Relaxed structures from a DFT study of these cases:
- an O vacancy with added 2 H near the interface of amorphous HfO2 on amorphous Al2O3
- an O vacancy near the interface of amorphous HfO2 on amorphous Al2O3

They can include metastable forms and reference structures, such as a clean host or a free molecule. Learned potentials proposed many of the starting structures, and made any amorphous part.

A periodic cell (Al52H2Hf40O157, charge +2), relaxed in r2SCAN:
251
Lattice="11 0 0 0 11 0 0 0 23.3476" pbc="T T T"
Al 3.312 7.177 0.019
O 0.747 4.522 0.136
Hf 0.046 6.562 0.253
Hf 1.21 9.504 0.298
Hf 4.686 2.281 0.439
O 9.666 3.096 0.494
O 3.76 5.463 0.528
O 2.446 0.162 0.562
O 7.091 7.269 0.625
Hf 8.179 1.842 0.781
Hf 4.488 10.003 1.031
O 10.024 8.225 1.131
Hf 8.042 8.957 1.053
O 1.781 7.633 1.161
O 4.407 7.848 1.348
O 7.469 4.978 1.548
O 8.602 10.991 1.483
O 0.962 1.913 1.664
Hf 5.363 5.811 1.817
O 6.31 9.848 1.79
O 5.063 3.745 1.941
O 4.405 1.126 2.03
O 10.173 5.61 1.989
Hf 0.051 3.743 2.111
O 0.86 9.921 2.3
O 7.063 1.781 2.595
Hf 2.325 0.719 2.757
O 3.441 9.908 2.8
O 1.685 4.383 2.916
Hf 2.848 7.965 3.063
Hf 10.603 8.477 3.117
O 8.41 9.05 3.146
Hf 8.448 5.264 3.263
O 3.882 6.274 3.306
Hf 7.4 10.92 3.34
O 9.548 3.48 3.521
O 6.589 6.433 3.484
Hf 5.285 2.585 3.627
O 1.086 7.295 3.59
O 3.445 1.864 4.122
O 9.37 6.983 4.126
O 7.113 4.007 4.359
O 8.955 0.596 4.482
O 1.254 0.853 4.453
Hf 2.636 5.006 4.492
O 4.546 4.186 4.562
Hf 7.411 7.931 4.685
O 6.306 9.756 4.658
O 10.7 9.227 4.958
O 6.455 1.574 5.146
Hf 8.388 2.549 5.058
O 3.089 8.31 5.188
Hf 10.739 0.151 5.484
O 1.826 3.475 5.528
Hf 5.736 5.523 5.6
O 1.231 6.038 5.758
O 7.74 6.123 5.812
O 5.681 7.572 5.777
Hf 4.679 9.341 5.949
O 4.173 0.283 6.017
Hf 10.346 7.193 6.031
Hf 2.617 1.644 6.1
O 9.997 5.09 6.146
O 10.263 2.124 6.192
O 8.534 8.639 6.179
O 3.791 5.765 6.353
O 1.415 0.047 6.847
O 8.068 3.184 6.94
Hf 2.537 7.2 6.925
O 4.354 2.845 7.002
Hf 0.62 4.192 6.969
Hf 5.643 1.286 7.158
O 0.763 8.25 7.186
O 9.88 10.649 7.397
O 7.703 0.819 7.546
O 6.24 5.051 7.53
Hf 8.379 5.128 7.524
Hf 7.928 9.836 7.592
O 5.864 10.064 7.592
O 1.579 2.492 7.818
O 3.648 8.702 7.8
O 9.518 6.953 7.865
Hf 9.406 1.829 8.084
O 1.546 5.624 8.212
Hf 0.611 9.941 8.332
O 10.088 3.842 8.424
O 3.861 0.78 8.573
Hf 4.92 4.064 8.701
O 6.008 2.372 8.921
Hf 4.318 9.94 9.34
O 10.981 0.814 9.355
O 8.451 9.254 9.382
Hf 2.251 1.677 9.547
O 3.159 3.546 9.603
O 8.385 5.489 9.577
O 4.168 5.89 9.578
O 2.13 10.336 9.705
Hf 9.471 7.347 9.871
O 0.122 8.615 9.894
O 8.861 2.209 10.013
Hf 2.142 5.318 10.018
O 5.793 8.404 10.019
O 5.947 10.933 10.273
O 0.804 3.881 10.529
Hf 9.592 4.075 10.533
O 2.311 7.205 10.723
O 5.648 3.935 10.819
Hf 5.728 1.854 10.877
O 10.534 6.072 11.044
Hf 4.527 7.245 11.006
Hf 7.279 9.602 11.052
O 3.816 1.518 11.17
O 3.736 9.166 11.203
Hf 10.217 0.878 11.277
Hf 1.63 9.051 11.337
O 1.364 1.494 11.503
O 8.382 7.856 11.488
O 8.27 0.272 11.766
O 10.241 2.709 12.122
O 8.257 4.42 12.074
Al 6.521 4.731 12.084
O 6.119 6.476 12.092
O 0.015 10.159 12.072
Al 0.946 3.221 12.18
H 3.285 5.853 12.334
Al 2.828 1.235 12.652
O 6.524 2.052 12.731
Al 10.717 6.23 12.799
Al 7.504 7.315 12.972
O 6.842 9.088 12.975
O 0.714 4.797 13.114
O 0.996 7.524 13.095
O 2.194 10.487 13.137
Al 8.148 1.282 13.358
O 2.259 2.876 13.368
O 4.308 0.646 13.602
O 9.059 6.314 13.58
O 9.838 0.667 13.732
Al 2.833 6.544 13.788
O 6.569 4.548 13.882
H 0.702 8.178 13.858
O 3.598 8.175 13.921
Al 0.398 10.658 13.855
Al 8.36 4.502 13.997
Al 5.665 1.535 14.217
Al 3.63 10.036 14.225
O 8.652 2.772 14.298
O 4.411 5.859 14.538
O 7.045 0.438 14.569
Al 1.521 4.055 14.695
O 6.791 7.345 14.745
Al 6.858 9.666 14.651
Al 10.224 2.072 14.94
O 0.293 9.213 14.859
O 0.848 1.119 14.96
Al 4.941 7.549 15.04
O 1.964 5.794 15.143
Al 5.397 4.571 15.183
O 10.832 3.778 15.346
O 5.197 9.481 15.273
O 5.238 2.753 15.449
O 8.294 9.197 15.613
O 3.131 10.828 15.747
O 8.409 5.186 15.803
Al 8.234 7.263 15.898
Al 2.212 1.327 16.05
O 2.406 3.175 15.997
O 9.995 7.054 16.204
O 9.575 1.214 16.354
Al 10.235 5.151 16.449
Al 0.104 8.432 16.409
Al 9.09 10.483 16.519
O 4.309 7.351 16.678
O 5.844 4.909 16.907
Al 2.25 6.224 16.876
Al 4.326 10.285 17.019
Al 5.501 2.35 17.228
O 1.622 7.883 17.168
O 7.219 2.871 17.429
Al 7.625 4.686 17.367
O 0.703 5.463 17.379
O 10.41 9.772 17.446
O 5.335 0.668 17.459
O 7.364 7.162 17.478
Al 8.525 1.743 17.634
O 7.964 0.056 17.74
O 2.524 1.534 17.751
Al 2.539 3.369 17.799
Al 5.612 7.601 17.818
O 9.54 4.356 17.936
O 3.187 5.159 17.941
O 5.487 9.308 18.024
O 2.929 10.063 18.184
O 4.405 3.152 18.436
Al 4.902 4.968 18.486
Al 2.104 8.645 18.682
Al 6.735 10.319 18.734
O 1.153 3.515 18.953
Al 0.163 5.026 19.057
O 7.603 5.155 19.106
O 9.174 2.084 19.192
O 5.315 6.583 19.189
Al 10.688 10.384 19.157
Al 2.691 0.496 19.254
Al 7.987 7.004 19.285
O 0.855 0.621 19.522
O 9.7 6.921 19.514
O 7.583 8.895 19.485
Al 8.799 3.874 19.626
O 0.629 8.981 19.602
O 1.104 6.263 19.966
O 3.037 7.931 19.959
O 6.682 0.467 20.146
Al 0.987 2.278 20.199
O 2.739 1.98 20.3
O 5.339 4.438 20.287
O 9.45 10.765 20.34
Al 3.953 3.212 20.416
Al 8.268 1.287 20.547
Al 10.99 7.572 20.452
O 3.785 10.645 20.526
O 10.257 4.274 20.551
Al 2.676 6.319 20.79
O 7.823 3.053 20.881
Al 5.719 6.106 20.991
O 7.261 7.008 21.025
O 2.964 4.54 21.131
Al 3.985 8.893 21.145
Al 7.241 8.752 21.203
Al 5.263 0.319 21.291
O 5.039 2.256 21.46
O 5.659 9.394 21.549
Al 6.366 3.5 21.657
O 4.319 6.982 21.722
O 0.472 2.427 21.902
Al 9.587 10.616 22.087
O 0.095 8.128 22.162
O 8.53 1.007 22.302
Al 10.383 3.892 22.341
O 6.378 5.112 22.419
O 1.934 6.364 22.438
O 8.401 9.326 22.418
O 9.448 5.58 22.713
O 3.127 8.99 22.778
O 0.123 10.975 22.838
Al 2.502 4.574 22.909
O 5.154 0.385 23.064
O 2.818 2.805 23.244
Al 1.347 1.549 23.271
O 6.619 2.717 23.298
Al 7.773 5.765 23.297

A periodic cell (Al52H2Hf40O157, charge +2), relaxed in r2SCAN:
251
Lattice="11 0 0 0 11 0 0 0 23.3476" pbc="T T T"
Al 3.341 7.168 0.018
O 0.77 4.508 0.141
Hf 0.073 6.543 0.262
Hf 1.229 9.489 0.301
Hf 4.707 2.257 0.423
O 9.685 3.08 0.496
O 3.784 5.453 0.534
O 2.463 0.147 0.567
O 7.118 7.256 0.626
Hf 8.188 1.839 0.791
Hf 4.512 9.996 1.028
Hf 8.069 8.939 1.069
O 1.81 7.626 1.165
O 10.047 8.203 1.156
O 4.431 7.836 1.354
O 8.618 10.982 1.485
O 7.492 4.966 1.552
O 0.986 1.898 1.673
Hf 5.388 5.787 1.811
O 6.331 9.832 1.801
O 5.079 3.724 1.943
O 4.426 1.106 2.021
O 10.191 5.592 2.001
Hf 0.069 3.725 2.111
O 0.884 9.905 2.314
O 7.086 1.768 2.617
Hf 2.337 0.693 2.763
O 3.467 9.892 2.806
O 1.7 4.37 2.923
Hf 2.884 7.948 3.063
Hf 10.638 8.451 3.136
O 8.441 9.043 3.164
Hf 8.473 5.254 3.269
O 3.919 6.256 3.321
Hf 7.418 10.902 3.349
O 9.564 3.462 3.528
O 6.615 6.423 3.488
Hf 5.292 2.564 3.625
O 1.125 7.264 3.582
O 3.462 1.824 4.127
O 9.4 6.972 4.144
O 7.126 3.994 4.363
O 8.971 0.575 4.506
O 1.266 0.825 4.471
Hf 2.645 5.005 4.495
O 4.55 4.157 4.567
Hf 7.437 7.922 4.695
O 6.328 9.746 4.677
O 10.747 9.191 4.992
Hf 8.395 2.532 5.059
O 6.462 1.56 5.162
O 3.1 8.282 5.208
Hf 10.753 0.124 5.506
O 1.853 3.456 5.527
Hf 5.75 5.511 5.571
O 1.242 6.038 5.77
O 7.755 6.109 5.809
O 5.703 7.56 5.782
O 4.176 0.257 6.035
Hf 4.688 9.314 5.965
Hf 2.623 1.616 6.105
Hf 10.365 7.185 6.062
O 10.29 2.118 6.209
O 10.007 5.086 6.151
O 8.557 8.629 6.191
O 3.815 5.748 6.352
O 1.42 0.018 6.874
O 8.085 3.165 6.943
O 4.363 2.808 7.012
Hf 0.614 4.137 6.952
Hf 2.557 7.162 6.955
Hf 5.65 1.244 7.167
O 0.783 8.211 7.281
O 9.887 10.645 7.425
O 6.25 5.022 7.502
Hf 8.385 5.115 7.517
O 7.71 0.81 7.565
Hf 7.928 9.828 7.599
O 5.869 10.06 7.614
O 1.59 2.458 7.827
O 3.676 8.681 7.805
O 9.51 6.942 7.884
Hf 9.412 1.824 8.099
O 1.595 5.499 8.185
O 10.08 3.845 8.432
Hf 0.608 9.945 8.379
O 3.854 0.734 8.609
Hf 4.947 4.023 8.663
O 6.009 2.331 8.944
O 0.005 0.821 9.385
O 8.406 9.276 9.402
Hf 4.27 9.892 9.38
O 4.187 5.876 9.542
Hf 2.224 1.62 9.57
O 3.2 3.486 9.586
O 8.323 5.486 9.573
H 1.167 7.49 9.686
O 2.124 10.317 9.766
Hf 9.361 7.344 9.89
O 10.997 8.655 9.949
O 8.893 2.207 10.03
Hf 2.204 5.212 9.992
O 5.851 8.418 9.978
O 1.998 7.286 10.172
O 5.842 10.903 10.392
O 0.822 3.873 10.516
Hf 9.591 4.105 10.539
O 5.635 3.947 10.82
Hf 5.65 1.857 10.902
Hf 4.722 7.175 10.939
O 10.465 6.08 11.034
Hf 7.286 9.665 11.109
O 3.747 1.51 11.203
O 3.661 8.906 11.201
Hf 10.197 0.945 11.321
O 8.364 7.91 11.532
Hf 1.536 9.023 11.493
O 1.32 1.505 11.557
O 8.226 0.339 11.781
O 10.245 2.798 12.129
O 8.269 4.421 12.078
Al 6.544 4.687 12.1
H 3.191 6.083 12.085
O 6.203 6.458 12.074
O 10.962 10.18 12.116
Al 0.958 3.264 12.193
Al 2.774 1.261 12.704
O 6.466 2.116 12.737
Al 10.771 6.303 12.78
O 1.134 7.501 12.893
Al 7.522 7.34 13.024
O 6.808 9.108 13.01
O 0.769 4.858 13.084
O 2.141 10.464 13.17
O 2.304 2.953 13.343
Al 8.107 1.365 13.374
O 4.256 0.661 13.629
O 9.095 6.347 13.569
O 9.829 0.789 13.66
Al 2.692 6.677 13.703
O 6.591 4.604 13.887
Al 0.327 10.722 13.894
Al 8.384 4.564 14.012
O 3.553 8.23 13.977
Al 5.614 1.568 14.231
O 8.633 2.831 14.32
Al 3.594 10.049 14.264
O 4.355 5.891 14.413
O 7.015 0.492 14.547
Al 1.552 4.119 14.687
Al 6.831 9.729 14.687
O 6.761 7.308 14.751
O 0.886 1.237 14.86
Al 10.233 2.155 14.914
Al 4.906 7.553 15.016
Al 5.365 4.639 15.134
O 1.953 5.869 15.125
O 10.833 9.658 15.206
O 10.842 3.857 15.304
O 5.172 9.512 15.293
O 5.193 2.837 15.391
O 8.236 9.185 15.61
O 8.43 5.227 15.801
O 3.053 10.817 15.766
Al 8.22 7.309 15.909
Al 2.198 1.361 16.045
O 2.402 3.217 15.997
O 9.997 7.093 16.205
O 9.661 1.223 16.312
Al 10.253 5.202 16.445
Al 9.327 10.423 16.362
Al 0.072 8.469 16.503
O 4.332 7.343 16.673
O 5.847 4.909 16.876
Al 2.267 6.268 16.863
Al 4.346 10.315 16.999
Al 5.505 2.42 17.158
O 1.637 7.938 17.162
O 5.295 0.747 17.261
O 7.249 2.859 17.348
Al 7.64 4.668 17.331
O 0.721 5.514 17.379
O 7.375 7.174 17.493
Al 8.518 1.666 17.556
O 10.359 9.701 17.631
O 8.022 10.983 17.601
O 2.491 1.559 17.75
Al 2.542 3.398 17.797
Al 5.63 7.633 17.818
O 9.579 4.374 17.924
O 3.2 5.189 17.927
O 5.546 9.356 18.021
O 2.974 10.08 18.2
O 4.416 3.174 18.419
Al 4.917 4.991 18.465
Al 2.13 8.672 18.7
Al 6.905 10.243 18.707
O 1.169 3.551 18.958
O 9.136 2.055 19.13
Al 0.155 5.058 19.052
O 7.62 5.128 19.074
O 5.341 6.596 19.186
Al 10.708 10.381 19.234
Al 2.701 0.515 19.254
Al 8.031 6.965 19.277
O 9.754 6.862 19.514
O 7.685 8.852 19.507
O 0.871 0.635 19.555
Al 8.821 3.838 19.583
O 0.688 8.992 19.684
O 3.078 7.922 19.948
O 1.135 6.255 19.984
O 6.721 0.435 20.085
Al 1.013 2.307 20.199
O 2.766 1.998 20.29
O 5.373 4.44 20.276
Al 3.994 3.214 20.394
O 9.462 10.784 20.387
Al 8.28 1.283 20.53
O 10.266 4.235 20.543
Al 0.025 7.559 20.47
O 3.796 10.65 20.54
Al 2.709 6.312 20.789
O 7.853 3.045 20.874
Al 5.742 6.099 20.987
O 7.299 6.975 21.025
O 3.006 4.535 21.136
Al 4.008 8.895 21.138
Al 7.28 8.719 21.213
Al 5.305 0.3 21.256
O 5.08 2.241 21.435
O 5.696 9.379 21.515
Al 6.395 3.495 21.649
O 4.347 6.976 21.726
O 0.498 2.419 21.91
Al 9.579 10.634 22.13
O 0.111 8.104 22.187
O 8.499 1.008 22.312
Al 10.398 3.878 22.335
O 6.393 5.102 22.425
O 1.963 6.351 22.444
O 8.423 9.311 22.438
O 9.473 5.565 22.718
O 3.155 8.981 22.78
Al 2.527 4.562 22.906
O 0.126 10.969 22.87
O 5.182 0.363 23.045
O 2.84 2.792 23.244
Al 1.366 1.538 23.276
O 6.633 2.718 23.303
Al 7.795 5.752 23.294

A periodic cell (Al52H2Hf40O157, charge +1, net moment 1 μB), relaxed in r2SCAN:
251
Lattice="11 0 0 0 11 0 0 0 23.3476" pbc="T T T"
Al 3.319 7.158 0.048
O 0.752 4.502 0.149
Hf 0.065 6.538 0.278
Hf 1.207 9.478 0.316
Hf 4.687 2.242 0.426
O 9.663 3.082 0.506
O 3.764 5.44 0.548
O 2.438 0.143 0.559
O 7.111 7.252 0.631
Hf 8.169 1.836 0.808
Hf 4.495 9.98 1.036
Hf 8.06 8.935 1.075
O 1.774 7.616 1.197
O 10.033 8.198 1.165
O 4.418 7.816 1.376
O 8.596 10.975 1.482
O 7.485 4.968 1.589
O 0.96 1.902 1.663
Hf 5.379 5.769 1.819
O 6.315 9.814 1.802
O 5.063 3.701 1.938
O 4.415 1.079 2.014
O 10.181 5.594 2.02
Hf 0.045 3.723 2.122
O 0.845 9.917 2.314
O 7.066 1.75 2.628
Hf 2.296 0.673 2.743
O 3.428 9.878 2.792
O 1.674 4.383 2.932
Hf 2.897 7.934 3.142
Hf 10.632 8.436 3.144
O 8.435 9.042 3.17
Hf 8.47 5.266 3.328
O 3.927 6.227 3.346
Hf 7.375 10.877 3.362
O 9.541 3.457 3.537
O 6.596 6.439 3.485
Hf 5.267 2.538 3.63
O 1.119 7.256 3.651
O 3.426 1.788 4.099
O 9.429 6.989 4.156
O 7.08 3.962 4.329
O 1.206 0.808 4.43
O 8.929 0.539 4.518
O 4.526 4.145 4.54
Hf 2.621 4.99 4.508
Hf 7.465 7.928 4.724
O 6.296 9.711 4.672
Hf 8.361 2.5 5.047
O 10.747 9.167 5.015
O 6.425 1.536 5.17
O 3.177 8.203 5.203
Hf 10.721 0.108 5.519
O 1.8 3.434 5.492
Hf 5.791 5.509 5.469
O 7.795 6.026 5.679
O 5.741 7.522 5.845
O 1.371 6.022 5.872
Hf 2.57 1.57 6.043
Hf 4.662 9.272 6.002
O 4.13 0.215 6.069
O 10.067 5.102 6.115
Hf 10.54 7.183 6.062
O 10.27 2.086 6.195
O 8.53 8.632 6.222
O 3.866 5.528 6.502
O 1.382 0.003 6.839
O 4.232 2.744 6.81
O 8.106 3.176 6.896
Hf 0.614 4.118 6.969
Hf 5.593 1.254 7.222
Hf 2.661 6.991 7.3
O 0.93 8.181 7.301
O 6.295 5.01 7.405
O 9.868 10.638 7.442
Hf 8.416 5.119 7.473
O 7.66 0.846 7.627
Hf 7.909 9.848 7.61
O 5.861 10.081 7.623
O 1.607 2.446 7.814
O 9.585 6.946 7.839
O 3.684 8.699 7.845
Hf 9.397 1.812 8.102
Hf 4.604 4.215 8.175
O 1.484 5.486 8.255
O 10.065 3.827 8.409
Hf 0.634 9.916 8.389
O 3.939 0.841 8.685
O 5.862 2.647 8.827
O 3.95 6.055 9.12
O 10.974 0.832 9.379
O 8.373 9.21 9.381
Hf 4.285 9.938 9.412
O 8.361 5.504 9.521
Hf 2.184 1.689 9.61
O 3.244 3.553 9.593
O 2.124 10.387 9.704
Hf 9.43 7.34 9.866
O 0.048 8.645 9.941
O 8.824 2.216 10.004
Hf 2.107 5.25 10.117
O 5.719 8.477 10.08
O 5.92 0.012 10.308
O 0.822 3.732 10.476
Hf 9.549 4.076 10.519
O 2.226 7.215 10.533
Hf 5.529 1.929 10.707
Hf 4.371 7.182 10.947
O 10.526 6.028 11.005
O 5.389 4.064 11.092
Hf 7.22 9.605 11.076
O 3.69 1.53 11.221
H 4.469 4.425 11.204
O 3.634 9.116 11.245
Hf 10.18 0.88 11.314
O 8.368 7.874 11.506
Hf 1.54 8.954 11.473
O 1.28 1.462 11.59
H 3.485 5.408 11.62
O 8.253 0.265 11.753
O 8.191 4.442 12.023
O 10.187 2.774 12.107
O 6.083 6.545 12.068
O 10.949 10.148 12.121
Al 0.908 3.215 12.194
Al 6.507 4.84 12.178
O 6.434 2.075 12.578
Al 2.735 1.232 12.726
Al 10.757 6.292 12.772
O 0.758 4.835 13.044
Al 7.461 7.366 12.993
O 1.065 7.516 12.977
O 6.823 9.13 13.016
O 2.103 10.485 13.234
Al 8.086 1.362 13.282
O 2.258 2.925 13.358
O 4.234 0.672 13.629
O 9.076 6.313 13.55
O 9.81 0.785 13.655
Al 2.679 6.752 13.732
O 6.588 4.627 13.926
Al 0.309 10.712 13.889
Al 8.381 4.571 14.013
Al 5.606 1.614 14.118
O 3.486 8.293 14.131
O 8.602 2.831 14.27
Al 3.568 10.091 14.302
O 4.342 5.917 14.448
O 6.993 0.539 14.497
Al 1.533 4.125 14.667
Al 6.826 9.78 14.676
O 6.749 7.318 14.753
O 0.845 1.24 14.893
Al 10.195 2.152 14.895
Al 4.897 7.584 15.045
O 1.93 5.871 15.123
Al 5.341 4.653 15.151
O 10.804 9.676 15.226
O 10.811 3.869 15.284
O 5.187 9.552 15.327
O 5.193 2.832 15.366
O 8.211 9.214 15.621
O 8.418 5.223 15.811
O 3.071 10.877 15.803
Al 8.194 7.337 15.908
O 2.378 3.239 16.003
Al 2.167 1.388 16.055
O 9.97 7.105 16.209
O 9.625 1.242 16.309
Al 10.231 5.207 16.441
Al 9.322 10.437 16.362
Al 0.052 8.476 16.506
O 4.329 7.352 16.702
O 5.828 4.906 16.89
Al 2.243 6.272 16.857
Al 4.351 10.339 17.02
Al 5.492 2.424 17.146
O 1.615 7.942 17.171
Al 7.623 4.675 17.334
O 5.301 0.756 17.368
O 7.234 2.869 17.352
O 0.698 5.521 17.381
O 7.358 7.182 17.501
Al 8.498 1.674 17.562
O 10.343 9.708 17.642
O 8.014 10.991 17.616
O 2.466 1.58 17.763
Al 2.522 3.416 17.802
Al 5.618 7.644 17.842
O 9.57 4.381 17.935
O 3.177 5.204 17.935
O 5.524 9.361 18.054
O 2.959 10.087 18.209
O 4.398 3.189 18.421
Al 4.895 5 18.471
Al 2.118 8.676 18.705
Al 6.88 10.266 18.711
O 1.154 3.564 18.97
O 9.117 2.062 19.138
Al 0.133 5.066 19.055
O 7.606 5.135 19.078
O 5.325 6.597 19.202
Al 10.692 10.384 19.243
Al 2.686 0.522 19.257
Al 8.017 6.975 19.28
O 9.739 6.872 19.523
O 7.669 8.865 19.51
O 0.855 0.64 19.561
Al 8.804 3.844 19.589
O 0.676 8.996 19.696
O 1.117 6.255 19.997
O 3.058 7.922 19.962
O 6.71 0.436 20.11
Al 0.998 2.312 20.202
O 2.75 2.001 20.3
O 5.361 4.441 20.293
Al 3.981 3.215 20.397
O 9.45 10.791 20.398
Al 8.267 1.289 20.542
Al 0.012 7.563 20.479
O 10.246 4.243 20.553
O 3.772 10.648 20.556
Al 2.693 6.312 20.803
O 7.838 3.052 20.884
Al 5.73 6.1 21.002
O 7.282 6.981 21.023
O 2.99 4.534 21.144
Al 7.264 8.724 21.214
Al 3.989 8.891 21.153
Al 5.286 0.295 21.263
O 5.063 2.239 21.444
O 5.676 9.372 21.521
Al 6.38 3.495 21.662
O 4.329 6.97 21.741
O 0.474 2.419 21.91
Al 9.559 10.638 22.14
O 0.098 8.099 22.198
O 8.489 1.016 22.322
Al 10.377 3.879 22.344
O 6.387 5.103 22.444
O 8.406 9.313 22.442
O 1.948 6.348 22.46
O 9.458 5.56 22.734
O 3.138 8.967 22.802
Al 2.511 4.554 22.915
O 0.11 10.962 22.874
O 5.165 0.35 23.048
O 2.821 2.783 23.246
Al 1.342 1.532 23.271
O 6.616 2.71 23.311
Al 7.789 5.737 23.331
